Computed values

MACE-MPA-0 (machine-learned potential) gives BaSrMnZn2As2O2 [I4mm, no. 107] (biaxially strained by +0.5% in the (001) plane) an atomic volume of 19.0 A^3/atom.
PET-OMat-S (machine-learned potential) predicts that W<sub>2</sub>PtCo<sub>2</sub>Si<sub>4</sub> [P3m1] has an atomic volume of 14.9 A^3/atom.